First-principles data

Q: What does PBEsol+SOC give for TaVPt6 [Cmmm, no. 65] (remark: doubtful: it includes the strain energy of another functional's geometry)?
A: The energy of mixing from VPt3 and TaPt3 in the I4/mmm structure is 5.701 meV/atom.